DFT results

Crystal, Symmetry, System, Functional, Result
NaO2Cl, Cmcm, -, LDA, theoretical smallest valence-to-conduction band gap at the same k-point 2.738 eV
rhombohedral BiLi2CsBr6, R-3, under biaxial strain of +0.5% in the (10-10) plane, HSE06, theoretical smallest valence-to-conduction band gap at the same k-point 4.309 eV
rhombohedral ordered BiAsS0.5Te2.5, R3m, -, HSE06, theoretical smallest valence-to-conduction band gap at the same k-point 0.728 eV; directionally averaged hole effective mass (harmonic mean) 0.339 m_e
rhombohedral ordered Cd0.25Hg0.25Zn0.5Te, R3m, -, HSE06, theoretical smallest valence-to-conduction band gap at the same k-point 1.056 eV
MgAs2, I4122, at 4 GPa, DD-RSH-CAM, theoretical smallest valence-to-conduction band gap at the same k-point 1.472 eV
MgAl2O4 spinel, Fd-3m, -4.5% uniaxial strain along [111], HSEsol, theoretical smallest valence-to-conduction band gap at the same k-point 7.019 eV
trigonal InNaS2, P3m1, -, HSE06, theoretical smallest valence-to-conduction band gap at the same k-point 2.910 eV
orthorhombic ZnRb2O2, Ibam, -, HSE06, theoretical smallest valence-to-conduction band gap at the same k-point 3.475 eV